According to RPBE at r2SCAN's lattice, interstitial B in diamond cubic Si in Fd-3m (charge -1, C1 but nearly Cs symmetry) has an average B–Si bond length (2 bonds of the defect B, 64-site supercell, single k-point) of 1.978 angstrom.